DFT results

In₂GaAlAs₄ (#82) by HSE06 => theoretical band gap Eg 1.18 eV
SiSe (#63) by HSE06 => theoretical band gap Eg 1.12 eV
Ca4BiI5 (C2/m) by DD-RSH-CAM with spin-orbit coupling => theoretical band gap Eg 2.38 eV
GeSb₂Te₄ (#160) by r2SCAN+rVV10 => theoretical band gap Eg 0.25 eV
La₃YSi₄O₁₃ (#2) by r2SCAN => theoretical band gap Eg 4.52 eV
Al3Si2C2N3 (R3m) by HSEsol => theoretical band gap Eg 3.89 eV
KW₃Te₃ (#176) by r2SCAN+rVV10 => theoretical band gap Eg 0.00 eV
Ti₄Al₂Bi (#129) by r2SCAN => theoretical band gap Eg 0.00 eV
RaSr₂(O₂)₃ (#12) by HSE06 => theoretical band gap Eg 4.24 eV
In₂Se (#164) by r2SCAN+D4 => theoretical band gap Eg 0.00 eV
Zn₁₅Ti₁₆OsO₄₈ (#146) by r2SCANh => theoretical band gap Eg 1.89 eV
YNb₃O₆ (#148) by HSE06 => theoretical band gap Eg 1.03 eV
Mn₂SnO₆ (#136) by HSE06 => theoretical band gap Eg 2.25 eV
MgGaAlON₂ (#36) by HSE06 => theoretical band gap Eg 3.13 eV
CaGa₂SiO₆ (#2) by HSE06 => theoretical band gap Eg 5.39 eV
RaH2 (Fm-3m) by HSE06 => theoretical band gap Eg 2.52 eV